rev-vdW-DF2 gives SiN(C(CH3)(NCH(CH3)2))(CH(CH3)2) adsorbed on Co/Si-terminated CoSi2(110) (remark: this method missed its lab check) a formation energy referenced to gas-phase CH4, NH3, SiH4 and H2 of 4.51 eV. ωB97M-V//ωB97X-D3(BJ) gives the gas-phase dissociation Ir(MeCp)(C4H6)⁺ → Ir(C4H6) + MeCp⁺ (ligand: butadiene) (remark: not checked against measurements; a ground state's spin is unsure) a D(0 K) of 6.82 eV. LAK predicts that La3Pt2 in R-3 (r2SCAN-optimized geometry) has a Sharvin conductance per unit area through the (0001) plane of 0.281 ×10¹⁵ S/m², a Sharvin conductance per unit area through the (10-10) plane of 0.272 ×10¹⁵ S/m², a Sharvin conductance per unit area through the (11-20) plane of 0.273 ×10¹⁵ S/m² and a Sharvin conductance per unit area through the (10-11) plane of 0.272 ×10¹⁵ S/m². transition-state theory on optB88-vdW//r2SCAN+rVV10 (no better than guessing on published processes) predicts that the initial uptake of tricarbonyl(trimethylenemethane)ruthenium after the inhibitor (dimethylamino)trimethylsilane (100 Pa; a layer with a one-molecule gap in each cell wherever it stays) on TiN(111), with a full layer of F in the places of the next N versus amorphous SiO2 with 4.1 OH per nm² (precursor pressure at the surface 10 Pa) (remark: r2SCAN+rVV10 missed its lab check on sticking probabilities; first steps on ideal surfaces, not a film's selectivity; one patch of a glass that a learned potential made; the reference surface relaxed to a lower form; the slab has a lower form; this approach missed its lab check on selectivity; uptake on F-covered TiN may be too high; uptake on SiO2 is rough) has a log10 of the uptake rate on F-covered TiN over that on SiO2 (150 °C) of -3.2. HSE06 (partly with r2SCAN force constants) + T-matrix and Boltzmann transport predicts that the Se_O defect in monoclinic gallium(III) oxide (3-coordinated O site shared by two Ga octahedra, 1×10²⁰ uncharged defects per cm³) (remark: the same calculation in r2SCAN missed its lab check) has a mean phonon-defect scattering rate τ⁻¹ at 1.5 THz from the force-constant perturbation V_K alone of 1.1 ns⁻¹, a mean phonon-defect scattering rate τ⁻¹ at 2 THz from the force-constant perturbation V_K alone of 6.2 ns⁻¹, a mean phonon-defect scattering rate τ⁻¹ at 3 THz from the force-constant perturbation V_K alone of 33 ns⁻¹, a mean phonon-defect scattering rate τ⁻¹ at 4 THz from the force-constant perturbation V_K alone of 90 ns⁻¹ and a mean phonon-defect scattering rate τ⁻¹ at 6 THz from the force-constant perturbation V_K alone of 70 ns⁻¹. LAK + Boltzmann transport with a constant mean free path gives cubic Laves phase LaIr2 (r2SCAN-optimized geometry) (remark: the same calculation in r2SCAN missed its lab check) an ordinary R_H at 295 K (low-field limit, negative if electron-like) of -6.12 ×10⁻¹⁰ m³/C. LAK on r2SCAN geometries gives an In atom (neighbours O at 2.09, 2.11, 2.12, 2.15 and 2.17 Å; nearest metal Zn at 3.07 Å; 3.59 Å from the defect) at interstitial H (charge +1; as a hydroxyl; nearest metals Zn at 2.3 Å, In at 2.6 Å, In at 2.6 Å, Zn at 2.6 Å and In at 3.0 Å) in amorphous 4:2:3 indium-gallium-zinc oxide (remark: such values missed their lab check, which had only other elements; a learned potential made the glass; the structure isn't a minimum in HSE06; includes a lasting rearrangement of the glass) a ¹¹⁵In quadrupolar coupling constant C_Q of -193 MHz and an electric field gradient asymmetry parameter of 0.73. HSE06 on r2SCAN geometries (VASP) predicts that Al on In's site at the intrinsic stacking fault on (111) in InSb in F-43m (charge 0, relative to its site in the bulk) (remark: not checked against measurements) has a segregation energy in a hexagonally stacked layer 0.5 Å from the fault centre towards the cation face of 0.012 eV, a relative energy of the site in a hexagonally stacked layer 3.3 Å from the fault centre towards the anion-terminated face of 0.014 eV and an E_seg (cubic stacking, 4.3 Å from the fault midplane toward the cation face) of 0.002 eV. transition-state theory on ωB97M-V//r2SCAN+rVV10 gives bis(ethylcyclopentadienyl)ruthenium adsorbed on a full inhibitor layer of CF3COOH (bound by CF3COOH + NH2* → C2O2F3* + NH3; 3.4 per nm²), less one molecule per cell, on amorphous Si3N4 with 4.3 NH2 and 4.3 NH per 100 Å² of surface (10 Pa gas pressure, 1.16 nm² cell) (remark: not checked against measurements; one patch of a glass that a learned potential made; the slab has a lower form; with estimated vibrations) a log10 θ_eq of the intact molecule at 250 °C, neglecting reactions of -5.8. r2SCAN predicts that Zn-doped zincblende Al0.75Sc0.25N (18.8% cation substitution) with charge-compensating vacancies on 6.25% of the N sites (0 GPa, Al27Sc12Zn9N45 quasirandom supercell, single configuration) (remark: the same calculation in HSE06 missed its lab check) has a calculated bandgap energy (counting any defect levels) of 1.17 eV. r2SCAN+rVV10 gives brookite TiO2 with 2 Ba for Ti and 2 O vacancies in 8 formula units (lowest arrangement found, stress-free, space group Pc) (remark: not checked against measurements; the brookite cell is probably only metastable; the brookite cell is partly reconstructed; the brookite cell's phonons weren't tested) an average distance from Ti to its bonded neighbors of 1.871 Å, an effective CN of Ti atoms of 4.5, an average distance from Ba to its bonded neighbors of 2.713 Å and an effective CN of Ba atoms of 6.2. ωB97M-V//r2SCAN+rVV10 gives acetylacetone (enol) adsorbed on hydroxylated monoclinic HfO2(-111), with 2.3 terminal OH, 2.3 bridging OH and 2.3 H2O per nm² (coverage 0.76 per nm², reacted: split into C5H7O2 (on Hf) and H (on O), 1 O-H bond opened) (remark: not checked against measurements; other products may be lower) a reactive adsorption energy relative to the gas-phase molecule (negative = exothermic) of -1.48 eV. optB88-vdW//rev-vdW-DF2 gives H atom transfer from adsorbed MoH2 to the Si-terminated (112) surface of tetragonal MoSi2, leaving MoH* (remark: the same calculation in rev-vdW-DF2 missed its lab check; the barrier may be too low, as DFT didn't follow the whole path) an activation energy from the adsorbed reactant of 0.63 eV. ωB97X-D3(BJ) predicts that the transition state of the gas-phase protolysis IrF6 + HN(CH3)2 → Ir(N(CH3)2)F5 + HF (quartet path) has an incipient H–F bond distance of 0.97 Å and a Mayer bond order between the bond-forming H and F atoms of 0.85. PBE0-D3(BJ)//ωB97X-D3(BJ) predicts that gaseous NHtBu (name: tert-butylaminyl radical) (remark: this method's mean absolute error is over its lab check's limit) has an adiabatic electron affinity (AEA) of 0.61 eV. r2SCAN-D4//ωB97X-D3(BJ) predicts that the gas-phase dissociative ionization e⁻ + Sn(CH2SiMe3)Cl3 → SnCl3⁺ + CH2SiMe3 + 2 e⁻ (remark: not checked against measurements) has a thermodynamic energy threshold E_thr at 0 K of 11.48 eV. r2SCAN with semicore states predicts that an O atom (bonded to 2 In and 2 Ga at 1.85 to 2.36 Å) in amorphous In-Ga-O with In:Ga = 1:1 (sample 1, generated by quenching, no defect introduced) (remark: such values missed their lab check; a learned potential made the glass) has a C_Q(¹⁷O) of 2.82 MHz. ωB97M-V//ωB97X-D3(BJ) gives gaseous H2Se (name: hydrogen selenide) (remark: not checked against measurements) an AIE of 9.74 eV. HISS gives an N dangling bond (backed by two Si) near the interface of nitrided SiO2 on Si0.75Ge0.25(110) strained to Si (0.3 Å into the amorphous SiO2 from interface 2, total charge +1, reaction: N-H → bare N + H in a nearby bond) (remark: one path at one site in one model; the atom ends bonded to another, not bare; the bonds that change differ from those named; a carrier stays in the bands, so the reacting atoms have another charge; not checked against measurements) a reverse activation energy of 2.69 eV and an energy difference between final and initial states, E_f − E_i of 0.80 eV. r2SCAN-D4/SMD//B3LYP-D4 predicts that the aqueous cleavage of the Ge-Si bond of GeH-Si at a corner of a ten-atom cage cut from silicon and capped with H, as on a (111) face, with Si elsewhere (a cluster model of SiGe) by water (3 further explicit waters, in pure water, direct path with no adduct) (remark: this method missed its lab check) has a G_rel of the reactant complex (RC) at 25 °C, with the infinitely separated reactants set to zero of 20.8 kJ/mol, a Gibbs free energy of the first transition state (Ge-O bond formation and Ge-Si bond cleavage) relative to the separated reactants at 25 °C of 190.5 kJ/mol, a Gibbs energy with respect to the infinitely separated reactants of the intermediate with the bond cleaved and a new group attached to the centre at 25 °C of 171.0 kJ/mol and a ΔG(separated reactants → product complex) at 25 °C of 49.0 kJ/mol. r2SCAN gives the Si_i defect in 4H-silicon carbide in P63mc (spin magnetic moments of 0 and 1 μB in charge states +4 and +3, respectively, metastable in charge state +3) (remark: one charge is never the lowest (negative U); an unsure charge correction) a configuration coordinate displacement ΔQ for the +4/+3 transition of 0.65 amu^½ Å and a maximum displacement of any atom between the q = +4 and q = +3 geometries of 0.05 Å. B2GP-PLYP-D3(BJ)//ωB97X-D3(BJ) gives the gas-phase dissociative ionization e⁻ + AlMe(OMe)2 → AlMe(OMe)⁺ + OCH3 + 2 e⁻ (remark: not checked against measurements) a thermodynamic energy threshold E_thr at 0 K of 11.25 eV. DD-RSH-CAM gives the Mo_i defect in h-boron nitride in P63/mmc (remark: a lower state may be missing; this method missed its lab check on levels) an E_ZPL (hole capture, initial charge 0) of 3.51 eV, a relaxation energy for hole capture in charge state 0 of 0.31 eV, an average vibrational quantum for hole capture by a center of charge 0 of 139 meV, a S (Huang–Rhys, lower bound) for h⁺ capture at q = 0 of 2.2, a classical energy barrier for hole capture by multiphonon emission at charge 0 of 8.23 eV and a luminescence band maximum for radiative capture of a hole by the defect with charge 0 of 3.20 eV. r2SCAN predicts that 1/6[11-2](111) slip in aluminum arsenide (AlAs) in F-43m (glide set, biaxially compressed by 2% parallel to the slip plane) (remark: not checked against measurements) has a γ_usf with in-plane atomic positions held fixed and relaxation along the plane normal of 1450 mJ/m², a fractional slip displacement at the energy maximum, relaxed only along the plane normal of 0.5, a τ_max (relaxed only along the normal) of 20.79 GPa and a generalized stacking fault energy (GSFE) at the end of the slip path, relaxed only normal to the fault plane of 16.9 mJ/m².